Calculated properties

GeLaSi (I4̄m2, no. 119), (100) facet, 4.3 Å film by DFT-PBE => electron affinity χ 3.01 eV
WMoTe₄ (tungsten molybdenum telluride), Sb atom occupying a Te lattice site (Sb_Te) (next to 2 Mo and 1 W) in a sheet, 1 in 24 by DFT-PBE (remark: doubtful) => vacuum work function 4.76 eV
KSbSe₂ (P2/c, no. 13), (001) facet, 18.8 Å film by SCAN => VBM depth below vacuum 5.09 eV
CdHgIP (Pmm2, no. 25) by DFT-PBEsol => formation energy -0.23 eV/atom
FeSi-type GeRh, (001) facet, 4.8 Å film by PET-OMAD-S (machine-learned potential) => E_surf 1.23 J/m2
Ba₂IrO₄ (barium iridium oxide) (I4/mmm, no. 139) by DFT (LDA) => average DOS within approximately ±0.2 eV of the Fermi level 0.477 states/eV per atom
N₃PTi (Amm2, no. 38) by DFT (LDA) => computed largest spacing between adjacent energy levels near the Fermi level 0.385 eV, computed highest occupied to lowest unoccupied eigenvalue gap 0.385 eV
In₂NP (P3m1, no. 156), (112̄0) facet, 5.7 Å film by PBE+D3(BJ) => VBM depth below vacuum 5.18 eV